Calculated properties

[HSE06 ΔSCF] a-ZrO2/a-Al2O3 stack, O atom (bonded to 3 Zr at 2.07 to 2.23 Å; 3.2 Å from the defect's centre; 5.9 Å into the amorphous ZrO2 from the other interface) at an O vacancy (charge 0; 5.7 Å into the amorphous ZrO2 from the interface) in a stack (remark: atoms' shifts narrowly missed their lab check; one small model of the interface; includes a wider rearrangement of the stack): O 1s BE shift (reference: mean peak position inside the amorphous ZrO2, defect absent) = -0.07 eV
[PBEsol ΔSCF on HSE06 geometries] Al2O3 on the cation-terminated (001) face of In0.5Ga0.5As, O atom (bonded to 3 Al at 1.75 to 1.84 Å; 1.7 Å from the defect's centre; 2.2 Å into the amorphous Al2O3 from the interface) at an O vacancy (charge +2; 1.7 Å into the amorphous Al2O3 from the interface) in a stack (remark: atoms' shifts narrowly missed their lab check; one small model of the interface; the alloy is an ordered stand-in): O 1s BE shift (reference: mean peak position inside the amorphous Al2O3, defect absent) = 1.33 eV, O 1s core-level shift in the initial-state approximation, relative to the average for atoms inside the amorphous Al2O3 in the absence of the defect = 1.56 eV, O 1s CLS, screening part (ref. mean line inside defect-free a-Al2O3) = -0.23 eV